First-principles data

[r2SCAN+rVV10] amorphous SiO2 with 4.1 OH per nm², reaction O-H* + HfCl4 → O-HfCl3* + HCl at a full inhibitor layer of butylphosphonic acid (bound by BuPO3H2 + OH* → PC4H10O3* + H2O; 3.4 per nm²), less one molecule per cell,, 1.45 nm² cell (remark: one patch of a glass that a learned potential made; the slab has a lower form): Bader charge of the reacting O atom at the transition state = -1.53 e, Bader charge of the reacting H atom at the transition state = 0.41 e, Bader charge of the reacting Hf atom at the transition state = 2.58 e, Bader charge of the reacting Cl atom at the transition state = -0.41 e